VReFe$_4$ in F$\bar{4}$3m, no. 216; vdW-DF2; magnetization M: 0.76 Bohr magnetons per atom
ZrTaTi$_6$ in Amm2, no. 38; HSEsol; computed electronic band gap: 0.00 eV